Simulation summary

formula  space group  functional  remark  result
Nb6Ir7Al16  Fm-3m, cubic  r²SCAN  -  bulk modulus 189 GPa
Sr3CaNi2W2O12  P1  r2SCAN+U  -  electric field gradient Vzz at Ca -2.50 ×10²¹ V/m²; calcium electric field gradient (EFG) asymmetry parameter 0.39; Ca quadrupolar coupling constant CQ (absolute value) 2.46 MHz; highest ν_NQR(Ca) 0.520 MHz
CeCuSi  P63/mmc  r²SCAN  -  L* (CIELAB colour) 74; a* -1; color parameter b* 10; chroma in the CIE L*a*b* colour space 10
RhPd9Pt2  P4/mmm, tetragonal  r²SCAN  metallic, and in good metals electrons carry most of the heat  bulk-to-shear modulus ratio 3.04; compressional wave velocity 4.61 km s⁻¹; transverse sound velocity 2.21 km s⁻¹; vm 2.48 km s⁻¹; θD 300 K; theoretical minimum κL 0.83 W/(m·K)